{"compound": "bare Si(100), with buckled dimers (p(2×2)) versus amorphous Si3N4 with 4.3 NH2 and 4.3 NH per nm²", "system": "initial uptake of BCl3 with no inhibitor, precursor at 10 Pa", "method": "transition-state theory on optB88-vdW//r2SCAN+rVV10 (no better than guessing on published processes)", "remark": "r2SCAN+rVV10 missed its lab check on sticking probabilities; first steps on ideal surfaces, not a film's selectivity; one patch of a glass that a learned potential made; the slab has a lower form; this approach missed its lab check on selectivity; uptake on bare Si may be too high", "log10 of the uptake-rate selectivity for bare Si over Si₃N₄ at 400 °C": -0.2}